a collision-limit estimate on CCSD(T)//PBE0-D3(BJ) gives the gas-phase reaction TeCl(OMe) → TeCl + OMe (remark: not checked against measurements; spin-orbit coupling is treated only roughly) an upper-bound log10 k(p→∞) at 200 °C, with k in s⁻¹ of -7.1, an upper-bound log10 k(p→∞) at 300 °C, with k in s⁻¹ of -2.9 and an upper-bound log10 k(p→∞) at 400 °C, with k in s⁻¹ of 0.1.
LAK on r2SCAN geometries predicts that an O atom (bonded to 1 In, 1 Ga and 1 Zn at 1.84 to 2.09 Å) in amorphous indium gallium zinc oxide with an atomic ratio of In:Ga:Zn = 1:3:2 (undefected host, quenched structure no. 4) (remark: such values missed their lab check; a learned potential made the glass) has a ¹⁷O quadrupole coupling C_Q (eQV_zz/h) of 4.67 MHz.
DFT-r2SCAN gives the complex formed by a C dopant on an O site and a Ge dopant on a Zr site in monoclinic zirconium(IV) oxide (defect charge +2, O site with CN = 3, host d(O–Zr) = 2.05–2.16 Å) (remark: such values missed their lab check) an initial-state O 1s core-level binding energy shift relative to the pristine crystal for an atom 3.2 Å from the defect center of 0.35 eV, an initial-state O 1s core-level binding energy shift relative to the pristine crystal for an atom 3.4 Å from the defect center of 0.44 eV, an initial-state O 1s core-level binding energy shift relative to the pristine crystal for an atom 3.6 Å from the defect center of 0.30 eV, an initial-state O 1s core-level binding-energy shift relative to the perfect crystal (single atom 3.8 Å from the defect center, lower value of the 2 inequivalent sites at that distance) of 0.33 eV, an initial-state O 1s core-level shift (CLS, binding-energy scale) from pristine bulk for one atom in the shell 3.8 Å from the defect center, higher in value of the shell's 2 site classes of 0.47 eV and an initial-state O 1s core-level binding energy shift relative to the pristine crystal for an atom 3.9 Å from the defect center of 0.41 eV.
LAK on r2SCAN geometries gives a Zn atom (bonded to 5 O; 3.69 Å from the defect) at an O vacancy (charge 0; the missing O was bonded to 4 In; nearest metals In at 2.2 Å, In at 2.2 Å, In at 2.4 Å, In at 2.4 Å and In at 3.1 Å) in amorphous indium gallium zinc oxide with an atomic ratio of In:Ga:Zn = 4:2:3 (remark: such values missed their lab check; a learned potential made the glass) a ⁶⁷Zn quadrupolar coupling constant C_Q of 19.0 MHz.
ωB97X-D3(BJ) predicts that the gas-phase ligand exchange MoOF4 + SiH3N(CH3)2 → MoO(N(CH3)2)F3 + SiH3F has a ΔrS(298 K, 1 bar) of -1.4 J/(mol K) and a ZPE correction to ΔH_rxn of -0.8 kJ mol⁻¹.
RPBE//r2SCAN+rVV10 gives the reaction 1/2 H2(g) → H(surface) on H-adsorbed NiSi(010) (21.3 atoms/nm² on the bare surface, Pnma setting with b shortest) (surface area of 1.13 nm² per cell) (remark: not checked against measurements; a rebuilt layer, which a real surface needn't reach; the starting surface has a lower form) a mean ΔE_rxn from zero up to this coverage of -0.03 eV and a mean reaction energy between 14.2 nm⁻² and this coverage of 0.15 eV.
RPBE gives bulk diffusion of H in Ru (remark: the same calculation in r2SCAN missed its lab check) a diffusion activation energy Q, including any defect formation of 0.49 eV.
HSE06 band edges on the r2SCAN+rVV10 line-up gives an orthorhombic (Pca2_1) Hf0.5Zr0.5O2(001) ferroelectric capacitor with Mo(110) electrodes at zero bias (8 cation planes thick, ordered alloy, bcc Mo strained to fit the film, abrupt single-domain model, polarization counted from cubic fluorite, with Ti in place of all the outermost cations at its top interface, polarized toward the top interface) (remark: this method missed its lab check) an electron SBH at the interface on the tail side of the polarization vector of 2.19 eV, a φBn at the interface where P points from the film into the electrode of 2.42 eV, a Schottky barrier for holes ΦBp (P away from the contact) of 3.59 eV and a p-type SBH (polarization into the interface) of 3.36 eV.
DFT-r2SCAN predicts that an In atom (bonded to 6 O; 2.85 Å from the defect) at interstitial H (charge +1; as a hydroxyl; nearest metals In at 2.6 Å, In at 2.6 Å, In at 2.8 Å, Ga at 3.3 Å and In at 3.3 Å) in a-InGaZnO4 (remark: such values missed their lab check, which had only other elements; a learned potential made the glass) has a quadrupole coupling constant C_Q of ¹¹⁵In of 219 MHz and a quadrupole asymmetry parameter η of 0.76.
rev-vdW-DF2 gives freestanding 1T-HfS2 monolayer with one Sb adatom (remark: not checked against measurements) a binding energy of the free neutral atom to the sheet (positive if bound) of 0.84 eV.
DFT-r2SCAN gives F trapped at a vacancy of Ti in Ti2N (P42/mnm) (F next to 5 Ti and 2 N) (remark: rough, from a coarse k-mesh) a relaxation volume ΔV_rel of -1.3 Å^3.
r2SCAN-D4//ωB97X-D3(BJ) gives the dissociative attachment process e + MoF2Cl2 → Cl + MoF2Cl⁻ in the gas phase (remark: not checked against measurements) a thermodynamic energy threshold E_thr at 0 K of 1.96 eV.
DFT-PBEsol predicts that substitutional Ta on the Al site at the Σ5(310)[001] symmetric tilt grain boundary of CsCl-type NiAl (with 1.29 solute atoms per square nanometre) (remark: not checked against measurements) has a minimum E_seg with respect to an equivalent bulk NiAl site (negative if bound) of -0.46 eV.
one-shot HSE06 on r2SCAN+rVV10 orbitals and geometries predicts that a free-standing (001) film of 12 cation layers cut from polar orthorhombic (Pca21) Hf0.5Zr0.5O2 (polar axis c, Hf and Zr in alternate planes, with 1 × (OH⁻ added on the positive face and H⁺ added on the negative face) per 26 Å² cell) (remark: this method missed its lab check; sensitive to the arrangement of H; the k-mesh can miss a band edge) has an IP (bulk VBM, P⁺ surface) of 7.79 eV and an IP (bulk VBM, P⁻ surface) of 7.17 eV.
r2SCAN+rVV10 gives the reaction O-Hf(NEt2)3* + H2O + H2O → O-Hf(NEt2)2(OH)* + HNEt2 + H2O (co-reactant's ligand exchange; following O-H* + Hf(NEt2)4 → O-Hf(NEt2)3* + HNEt2; the grafted Hf is bonded to one O and one OH of the surface) on alpha-cristobalite SiO2 (101) surface, single silanol coverage 4.9 /nm² (A = 1.63 nm² per surface cell) (remark: not checked against measurements; other bonds change too) a reaction energy from separated reactants to separated products of -1.36 eV, a pre-desorption reaction energy, from separated reactants to adsorbed products of -2.05 eV and an energy change on desorption of both gaseous reaction products of 0.69 eV.
DFT-r2SCAN predicts that Al_W substitutional defect in amorphous W39Si23N38 (mean of the per-site values) (remark: a learned potential made the glass) has a Bader effective charge of Al, positive for electron loss of 2.04 e, a volume enclosed by the zero-flux surfaces around Al of 6.3 Å^3, an on-site magnetic moment of Al of 0.0 μ_B and a separation of the aluminum atom from its closest neighbor of 1.93 Å.
scalar-relativistic PBE0 predicts that a single gas-phase pair of neutral Mn and Cd atoms (most stable electronic state found, E = 0 for the dissociated atoms) (remark: not checked against measurements) has a two-body interaction energy at 1.3 Å separation of 43.73 eV, a two-body interaction energy at 1.4 Å separation of 30.13 eV, a two-body interaction energy at 1.5 Å separation of 20.58 eV, a two-body interaction energy at 1.6 Å separation of 14.04 eV, a two-body interaction energy at 1.8 Å separation of 6.695 eV and a two-body interaction energy at 2 Å separation of 3.325 eV.
optB88-vdW//rev-vdW-DF2 gives the splitting of N2H4* into 2 NH2* on the rhodium (111) facet bearing an acetylacetonate (acac) adlayer of 1.3 ligands per nm² (1.57 nm² cell, acac: acetylacetonate) (remark: not checked against measurements) a reaction energy with each species adsorbed separately of -1.13 eV.
r2SCAN+rVV10//PBE0-D3(BJ) predicts that the gas-phase reaction MoOCl → MoCl + O (remark: not checked against measurements) has a ΔH_rxn at 298 K of 615.6 kJ mol⁻¹.
RPBE predicts that adsorbed PH3 on bare Cu(111) (adsorbed without dissociation, 1.14/nm²) (remark: the same calculation in r2SCAN+rVV10 missed its lab check) has an E_ads (negative for stable adsorption) of -0.31 eV.
optB88-vdW//rev-vdW-DF2 predicts that the reaction Mo(PhMe)2* + O* → Mo(PhMe)* + cyclo[C(CH3)(O)CHCHCHCHCH]* on Mo(110) (remark: the same calculation in rev-vdW-DF2 missed its lab check; the path may rise further; only an estimate, as no saddle converged) has an energy barrier measured from the isolated adsorbed reactants of 1.24 eV.
CCSD(T)//PBE0-D3(BJ) gives the gas-phase reaction SiMeCl3 → SiCl3 + Me a bond dissociation enthalpy at 298 K of 392.8 kJ mol⁻¹.
r2SCAN on r2SCAN+rVV10 geometries gives a free-standing (001) film of 6 cation layers cut from tetragonal (P42/nmc) HfO2 (indexed on a 3.6 × 3.6 × 5.2 Å cell, with 1 × (3 O replaced by 2 N) on each face per 25 Å² cell) (remark: not checked against measurements) a relative energy of the parent bulk polymorph, referenced to bulk monoclinic P21/c of 147.5 meV per cation.
DFT-HSE06 predicts that an Al dopant on a Ti site in rutile titanium(IV) oxide (charge +1, spin 1, about Cs symmetry, nucleus: O with 2 Ti at 1.87 to 2.06 Å and 1 Al at 1.92 Å, 2.66 Å from the atom with the most spin) has a principal component of A(¹⁷O) with the smallest absolute value of -1.31 MHz, a ¹⁷O principal hyperfine coupling constant (middle by magnitude) of -8.76 MHz, a principal component of A(¹⁷O) with the largest absolute value of -9.80 MHz and a core-polarisation term of the isotropic ¹⁷O HFCC of 4.19 MHz.
DFT-r2SCAN predicts that a Ga dopant on an Al site in α-aluminum(III) oxide (R-3c, #167) (μ_tot(q = 0) = 0 μB, μ_tot(q = -1) = 1 μB) (remark: one charge is never the lowest (negative U)) has a configuration coordinate displacement ΔQ for the 0/-1 transition of 2.35 amu^½ Å and a largest atomic displacement between the 0 and -1 charge states of 0.19 Å.
ωB97M-V//ωB97X-D3(BJ) predicts that dissociative electron capture by gaseous CH2FCN to give CH2CN + F⁻ (parent molecule: fluoroacetonitrile) (remark: not checked against measurements) has a thermodynamic energy threshold E_thr at 0 K of 0.87 eV.
optB88-vdW//rev-vdW-DF2 gives SiCl2/TaSi2(10-12) (Si-terminated) (remark: the same calculation in rev-vdW-DF2 missed its lab check on binding energies) a Gibbs adsorption energy within the harmonic approximation at 200 °C and 10 Pa of -0.69 eV, a Gibbs adsorption energy within the harmonic approximation at 300 °C and 10 Pa of -0.44 eV and a Gibbs adsorption energy within the harmonic approximation at 400 °C and 10 Pa of -0.19 eV.
ωB97X-D3(BJ) gives gaseous Zn(GeH3)Cl⁻ (doublet, anion of: chloro(germyl)zinc) a Hirshfeld partial charge on zinc of -0.03 e, a Hirshfeld charge on the germyl ligand of -0.46 e, a Hirshfeld partial charge on chlorine of -0.51 e, a Hirshfeld atomic spin population of zinc of 0.71, a Hirshfeld spin population on the germyl ligand of 0.22 and a Hirshfeld atomic spin population of chlorine of 0.07.
B2GP-PLYP-D3(BJ)//ωB97X-D3(BJ) predicts that dissociative electron capture by gaseous ZrClI to give ZrCl + I⁻ (remark: not checked against measurements; a ground state's spin is unsure) has a thermodynamic energy threshold E_thr at 0 K of 1.17 eV.
scalar-relativistic LDA gives a single gas-phase pair of neutral Zr and Xe atoms (most stable electronic state found, E = 0 for the dissociated atoms) (remark: not checked against measurements) a two-body interaction energy at 2.4 Å separation of 0.828 eV, a two-body interaction energy at 2.6 Å separation of 0.082 eV, a two-body interaction energy at 2.8 Å separation of -0.208 eV, a two-body interaction energy at 3 Å separation of -0.273 eV and a two-body interaction energy at 3.25 Å separation of -0.238 eV.
DD-PBE0 on HSE06 geometries predicts that an interstitial Co atom in 4H-carborundum (P63mc, #186) (4H polytype, charge 0, spin 1/2, about Cs symmetry, nucleus: Si with 4 C at 1.81 to 1.89 Å, 3.79 Å from the atom with the most spin) (remark: this charge is never the stable one; the isotropic part lacks core polarization) has an isotropic hyperfine interaction with the ²⁹Si nucleus of -23.4 MHz and a ²⁹Si anisotropic hyperfine parameter b (with A∥ = a + 2b) of -2.59 MHz.
DFT-r2SCAN predicts that a Zn atom (bonded to 4 O; 3.26 Å from the defect) at interstitial H (charge -1; as H on metal; nearest metals Ga at 1.5 Å, Ga at 2.7 Å, In at 2.8 Å, Ga at 3.0 Å and Ga at 3.0 Å) in amorphous indium gallium zinc oxide with an atomic ratio of In:Ga:Zn = 1:2:1 (remark: such values missed their lab check; a learned potential made the glass; usually not the lowest form at this charge; includes a lasting rearrangement of the glass) has a ⁶⁷Zn quadrupolar coupling constant C_Q of 9.6 MHz and a quadrupole asymmetry parameter η of 0.78.